Q: What does DFT-r2SCAN give for KDyP2O7·2H2O (P21/c)?
A: The shear modulus μ is 20 GPa and the modulus of elasticity is 52 GPa.

Q: What does DFT-r2SCAN give for rhombohedral Y3InAs2Te2 (No. 160)?
A: The shear modulus μ is 24 GPa and the modulus of elasticity is 53 GPa.

Task: estimate the DFT-r2SCAN result for tetragonal tungsten dioxide (No. 87).
Answer: shear modulus μ 66 GPa and modulus of elasticity 174 GPa

Task: estimate the r2SCAN+U result for BaMn3(P2O7)2 (P21/c).
Answer: shear modulus μ 42 GPa and modulus of elasticity 107 GPa

Task: estimate the DFT-r2SCAN result for monoclinic BiSiAsO5 (No. 9).
Answer: shear modulus μ 44 GPa and modulus of elasticity 107 GPa

Task: estimate the r2SCAN+rVV10 result for Rb2Sc6Te9 (P63/mcm).
Answer: shear modulus μ 19 GPa and modulus of elasticity 47 GPa

Task: estimate the DFT-PBEsol result for LiRh5In4 (C2/m).
Answer: shear modulus μ 71 GPa and modulus of elasticity 185 GPa

Task: estimate the DFT-r2SCAN result for Sc2CuC (P4/nmm).
Answer: shear modulus μ 55 GPa and modulus of elasticity 143 GPa

Task: estimate the DFT-r2SCAN result for orthorhombic ZnSnO2 (No. 58).
Answer: shear modulus μ 20 GPa and modulus of elasticity 52 GPa

Task: estimate the r2SCAN+rVV10 result for monoclinic NaAgNi2V2O8 (No. 11).
Answer: shear modulus μ 44 GPa and modulus of elasticity 119 GPa

Task: estimate the DFT-r2SCAN result for Mg6VMn3Fe5H30 (P1).
Answer: shear modulus μ 57 GPa and modulus of elasticity 137 GPa

Q: What does DFT-r2SCAN give for cubic LiScSi (No. 216)?
A: The shear modulus μ is 32 GPa and the modulus of elasticity is 82 GPa.

Q: What does DFT-r2SCAN give for tetragonal AuInGa2As2Te2 (No. 115)?
A: The shear modulus μ is 25 GPa and the modulus of elasticity is 66 GPa.

Task: estimate the r2SCAN+U result for orthorhombic magnesium tungstate (No. 63).
Answer: shear modulus μ 45 GPa and modulus of elasticity 109 GPa

Task: estimate the DFT-r2SCAN result for orthorhombic ZrCoGe (No. 62).
Answer: shear modulus μ 84 GPa and modulus of elasticity 211 GPa

Task: estimate the r2SCAN+rVV10 result for cubic Cd4SeS3 (No. 221).
Answer: shear modulus μ 39 GPa and modulus of elasticity 101 GPa

Task: estimate the DFT-r2SCAN result for triclinic TaNb38O40 (No. 1).
Answer: shear modulus μ 144 GPa and modulus of elasticity 364 GPa

Task: estimate the r2SCAN+rVV10 result for tetragonal NaLi2Co4Ga5 (No. 129).
Answer: shear modulus μ 23 GPa and modulus of elasticity 55 GPa

Q: What does DFT-r2SCAN give for cubic double perovskite strontium aluminum niobate?
A: The shear modulus μ is 117 GPa and the modulus of elasticity is 290 GPa.

Q: What does r2SCAN+rVV10 give for orthorhombic B2AsP (No. 26)?
A: The shear modulus μ is 156 GPa and the modulus of elasticity is 352 GPa.

Q: What does r2SCAN+D4 give for monoclinic SbAsSeS2 (No. 14)?
A: The shear modulus μ is 13 GPa and the modulus of elasticity is 31 GPa.

Q: What does DFT-r2SCAN give for orthorhombic ScAg2Al5 (No. 51)?
A: The shear modulus μ is 55 GPa and the modulus of elasticity is 140 GPa.

Task: estimate the DFT-r2SCAN result for hexagonal Al8NbMo3N16H8 (No. 194).
Answer: shear modulus μ 55 GPa and modulus of elasticity 135 GPa

Task: estimate the r2SCAN+D4 result for ZnMo6S14Cl10 (R3m).
Answer: shear modulus μ 8 GPa and modulus of elasticity 21 GPa